Computed values

Ta3Sb in Pm-3n; r2SCAN+rVV10; magnetic moment per atom: 0.0 μB per atom
PaIr3B2 in P6/mmm; LDA; magnetic moment per atom: 0.0 μB per atom
Ba2La7In3N3 in Cmmm; PBE; magnetic moment per atom: 0.0 μB per atom
Ni4As3Se2 in R3m; PBEsol; magnetic moment per atom: 0.0 μB per atom
LiEr2Ni2 in P4/mbm; r²SCAN (remark: 4f moments left out); magnetic moment per atom: 0.0 μB per atom
TiRu2Si2 in I4/mmm; r²SCAN (remark: the magnetic order is undecided); magnetic moment per atom: 0.1 μB per atom
ZnInAlSe4 in I-4; r2SCAN+rVV10; magnetic moment per atom: 0.0 μB per atom
TlIO4 in I4_1/a; r2SCAN+rVV10; magnetic moment per atom: 0.0 μB per atom
Ca26AgS27 in I4/mmm; r²SCAN (remark: the magnetic order is undecided); magnetic moment per atom: 0.0 μB per atom
Ca2CuZn2P3 in P6_3/mmc; r2SCAN+rVV10; magnetic moment per atom: 0.0 μB per atom
TiRe4OsN2 in P-6m2; r²SCAN; magnetic moment per atom: 0.0 μB per atom
ErCu2Si2 in I4/mmm; r²SCAN (remark: 4f moments left out); magnetic moment per atom: 0.0 μB per atom
Ba2NiMnO6 in P-3m1; r2SCAN+U; magnetic moment per atom: 0.0 μB per atom
U2NiC2 in I4/mmm; r²SCAN; magnetic moment per atom: 0.0 μB per atom
AcCuSi in I41md; r²SCAN; magnetic moment per atom: 0.0 μB per atom
CrGeTe2 in P4/mmm; r2SCAN+rVV10; magnetic moment per atom: 1.0 μB per atom
LaYRu4 in P-3m1; PBE; magnetic moment per atom: 0.0 μB per atom
Hf2CoGa8 in P4/mmm; r²SCAN; magnetic moment per atom: 0.0 μB per atom
TiTa2Al2C4 in R-3m; r²SCAN; magnetic moment per atom: 0.0 μB per atom
CsInZr2O6 in P-1; r2SCAN+rVV10; magnetic moment per atom: 0.0 μB per atom
KNdTe2 in R-3m; r2SCAN+rVV10 (remark: 4f moments left out); magnetic moment per atom: 0.0 μB per atom
Pb7Ge2Te10 in R-3m; r²SCAN; magnetic moment per atom: 0.0 μB per atom
Ag3Hg3Sn4O12 in P-62m; r²SCAN; magnetic moment per atom: 0.0 μB per atom
TlSrCl3 in Pnma; r2SCAN+rVV10; magnetic moment per atom: 0.0 μB per atom